Simulation summary

Within HSE, the complex formed by a silicon-on-carbon antisite defect and aluminum replacing silicon in 4H-SiC (space group P6<sub>3</sub>mc) (4H polytype, charge 0, spin 1/2, on the quasi-cubic site of C and the quasi-cubic site of Si, about C3v symmetry, nucleus: C with 3 Si at 1.85 to 1.87 Å and 1 Al at 1.93 Å, 3.14 Å from the atom with the most spin, mean of 3 alike) is found to have a smallest-magnitude principal component of the carbon-13 HFC tensor of 16.5 MHz, an A(¹³C) principal value (second largest in magnitude) of 16.7 MHz, a ¹³C hyperfine tensor eigenvalue with the largest absolute value of 34.8 MHz and a core contribution to A<sub>iso</sub>(¹³C) of -6.23 MHz.